DFT results

formula  space group  case  functional  remark  result
IrZnIn2  P63/mmc  neutral Ir-on-In antisite, 32-atom cell  DFT (LDA)  -  average DOS within approximately ±0.4 eV of the Fermi level 0.339 states/eV per atom
Cd6SeTe5  P1  Br substituting for Se, 1 in 4  DFT-r2SCAN  -  substitution energy E<sub>sub</sub> 0.82 eV
Eu1 Fe1 O3  Pnma, #62  (100) surface, 10.7 Å film  PET-OMat-S (machine-learned potential)  not the ground state  surface energy 0.86 J/m²
Ba1 Pb3 S3 Se1  I4/mmm, #139  -  DFT-HSE06  -  theoretical VBM–CBM gap 1.42 eV
NaCl-type ScS  -  Te-for-S substitution, 1 in 16  DFT-PBEsol  -  average DOS within approximately ±0.4 eV of the Fermi level 0.532 states/eV per atom
Al4 Cr1 Pt2  C2/m, #12  Si-for-Al substitution (11-fold site), 1 in 24  HSE12  -  average DOS within approximately ±0.4 eV of the Fermi level 0.133 states/eV per atom; largest single-site spin moment (m<sub>max</sub>) 3.604 μ_B
Ni2 Si1 Sr1  Pmmn, #59  neutral Si-on-Ni antisite, 32-atom cell  MGGAC  -  average DOS within approximately ±0.4 eV of the Fermi level 0.461 states/eV per atom
Cs1 Lu1 Te2  R-3m, #166  -  DFT-r2SCAN  -  unit-cell parameter a 4.463 angstrom; lattice parameter c 26.68 angstrom
Al2 Cu3 Y1  Cmmm, #65  neutral missing Cu atom (8-fold site), 36-atom cell, from the pure elements  DFT-r2SCAN  -  formation energy 1.60 eV
Mo1 Sn1 W1  I4/mmm, #139  -  DFT-PBEsol  -  average DOS within approximately ±0.4 eV of the Fermi level 0.404 states/eV per atom
Ag1 Au1 S8 V4  Cm, #8  -  DFT-r2SCAN  -  power reflection coefficient at 589 nm 45.35 %; refractive index n (λ = 589 nm) 3.299; refractive index n (λ = 193 nm) 1.518; k (193 nm) 1.962
Li3Ba2TaN4  C2/c  (001) surface, 19.2 Å film  BEEF-vdW  -  VBM depth below vacuum 3.29 eV
Ni1 Ru1 Y2  P4/mmm, #123  Hf-for-Y substitution, 1 in 16  r2SCAN+SOC  -  average DOS within approximately ±0.4 eV of the Fermi level 0.465 states/eV per atom
Ni5 S2 Si1  I4/mmm, #139  -  PBEsol+DMFT  -  max. long-lived d moment (PM state) 0.096 μ_B; largest instantaneous d-electron local moment 1.033 μ_B; mass enhancement m*/m 1.328
C3 V4  Cmmm, #65  neutral missing vanadium atom (4-fold site), 28-atom cell  TM  -  average DOS within approximately ±0.4 eV of the Fermi level 0.584 states/eV per atom
Ge1 Y1 Zr1  P4/nmm, #129  (100) surface, 16.5 Å film  DFT-HSE06  doubtful: it includes the strain energy of another functional's geometry  surface energy 1.61 J/m²